{"formula": "amorphous form of InGaZnO4", "case": "Zn atom (bonded to 5 O; to 4 O without the defect; 3.82 Å from the defect) at an O vacancy holding one H (charge -1; as H on metal; the missing O was bonded to 2 In and 2 Zn; nearest metals Zn at 1.8 Å, Zn at 2.0 Å, In at 2.1 Å, In at 2.6 Å and Zn at 3.8 Å)", "xc": "r2SCAN meta-GGA", "remark": "not checked against measurements; a learned potential made the glass; it may ionize in a larger cell; metals trap two of the electrons, and in HSE06 such forms are almost never as stable as charge +1; without the cell's charged background, about 0.2 eV higher per unit of positive charge; with the core hole its sign may differ", "ΔEB(Zn 1s, initial state) with respect to the pristine-film Zn average [eV]": -0.15, "Zn 1s binding energy shift without final-state effects, relative to the same atom in the absence of the defect [eV]": -0.08}
{"formula": "cubic Y2O3", "sg": "Ia-3", "case": "Al on Y's site, on the Y site with 6 O neighbours at a mean 2.28 Å, net spin 1 μB at charge +1 and 0 μB at charge 0", "xc": "DD-r2SCAN", "remark": "such values missed their lab check", "reorganization energy in charge state +1, from the optimized geometry of charge state 0 [eV]": 1.27, "HR factor, q = +1, starting at the q = 0 geometry": 32, "ħΩ (charge +1, +1/0 configuration coordinate) [meV]": 34, "reorganization energy in charge state 0, from the optimized geometry of charge state +1 [eV]": 1.37, "HR factor, q = 0, starting at the q = +1 geometry": 33, "ħΩ (charge 0, +1/0 configuration coordinate) [meV]": 37}
{"formula": "near-interface V_O, amorphous Al2O3 on 1L WSe2", "case": "z = 4.1 Å into a-Al2O3 (z = 0 at interface 1), bonding neighbors: 4 Al", "xc": "r2SCAN+rVV10", "remark": "one site in one model; shallow levels aren't counted; includes a wider rearrangement of the stack; a lower structure may be missing", "thermodynamically stable charge state over the entire 1L-WSe2 band gap [e]": 2}
{"formula": "tetragonal SrTiO3", "sg": "#140", "case": "vanadium-for-Ti substitution, charge -1, spin 1, about C1 symmetry, nucleus: O with 1 Ti at 1.93 Å, 1 V at 1.96 Å and 4 Sr at 2.68 to 2.81 Å, 1.96 Å from the atom with the most spin", "xc": "r2SCAN on HSE06 geometries", "remark": "some of the distortion may be the host's own", "¹⁷O quadrupole coupling constant [MHz]": -1.35, "local spin population from Voronoi analysis [electrons]": 0.005}